First-principles data

Task: estimate the BEEF-vdW result for Ta₂Nb₂AsN₃ [Pmm2, No. 25] (ε_biax = +0.8% in the (001) plane).
Answer: calculated smallest direct gap 0.362 eV

Q: What does r²SCAN give for HfS₂ [P2₁/c, No. 14]?
A: The calculated smallest direct gap is 1.548 eV.